pair of neutral Ag and Pb atoms in vacuum, lowest electronic state found, unrestricted calculation | scalar-relativistic ωB97M-V (remark: unlike r2SCAN's) | net number of unpaired spins at a separation of 0.6 Å: 3
diamond cubic Si [Fd-3m, no. 227], defect pair of nitrogen on a lattice site and an interstitial oxygen atom, charge +1, atom: Si with 1 O at 1.61 Å, 1 N at 1.93 Å and 2 Si at 2.40 Å, 1.6 Å from the defect | PBEsol ΔSCF on r²SCAN geometries (remark: such values missed their lab check; one k-point can split like atoms by about 0.3 eV; the frozen core may make Si's shifts 10 to 20% too large; less sure, as charge may have moved towards the hole) | Si 2p XPS chemical shift relative to the defect-free host: 1.85 eV